Simulation summary

r²SCAN run on Ga6In2Co (Fm-3m, cubic) finished: net magnetization = 0.0 μB/atom
r²SCAN run on Ba2NbVO6 (I4/mmm) (remark: the magnetic order is undecided) finished: net magnetization = 0.0 μB/atom
r2SCAN+rVV10 run on InNi2Nd2 (P4/mbm, tetragonal) (remark: 4f moments left out) finished: net magnetization = 0.0 μB/atom
r²SCAN run on FeScGe2 (Pbam, orthorhombic) finished: net magnetization = 0.0 μB/atom
HSE06+D3 run on PbLiI3 (Cmc2_1, orthorhombic) finished: net magnetization = 0.0 μB/atom
r2SCAN+U run on O3-NaCrO2 (R-3m) finished: net magnetization = 0.0 μB/atom
r2SCAN+rVV10 run on TiMgTm2O6 (P2_1/c, monoclinic) (remark: 4f moments left out) finished: net magnetization = 0.0 μB/atom
HSE run on BiLuS3 (Pnma, orthorhombic) finished: net magnetization = 0.0 μB/atom
r²SCAN run on PX-phase TiPbO3 finished: net magnetization = 0.0 μB/atom
HSE run on ordered Mg0.75Hg0.25O (Cm, monoclinic) finished: net magnetization = 0.0 μB/atom
r²SCAN run on Ir5CoMg2B2 (P4/mbm, tetragonal) finished: net magnetization = 0.0 μB/atom
r2SCAN+rVV10 run on Ag2TeS2 (C2/m, monoclinic) finished: net magnetization = 0.0 μB/atom